Simulation summary

HSE06 run on RbLuF4 [P-3m1] finished: computed minimum direct band gap = 8.88 eV, density ρ = 5.54 g/cm3, E_hull (compound itself excluded from the hull) = 38 meV per atom
r²SCAN+D4 run on IrTeBr [F-43m] finished: density ρ = 8.13 g/cm3, E_hull (compound itself excluded from the hull) = 48 meV per atom
HSEsol run on Rb2Au3Tl [Pmma] finished: magnetic moment per atom = 0.00 μB per atom
r2SCAN run on Nb2Os3Si [P63/mmc] finished: formation energy per atom = -0.25 eV atom⁻¹
r2SCAN run on K2Ag4S3 [C2/m] finished: formation energy per atom = -0.61 eV atom⁻¹
r²SCAN+U run on NaCaCrO3 [Fddd] (remark: the magnetic order is undecided) finished: magnetic moment per atom = 0.50 μB per atom
r2SCAN run on LaNi2Al3 [P6/mmm] finished: magnetic moment per atom = 0.00 μB per atom
r²SCAN+D4 run on (CNCl)(CCl4) [P21/m] finished: formation energy per atom = -0.04 eV atom⁻¹